## Σ3 (112)[1$\bar{1}$0] symmetric tilt grain-boundary diffusion of the substitutional Ge–vacancy pair, vacancy on Ru sites, in CsCl-type RuAl
DFT (r2SCAN) results
remark: not checked against measurements; the defect's lowest form includes an antisite, and might come apart
segregation energy from the same defect in bulk RuAl (negative if bound): -1.02 eV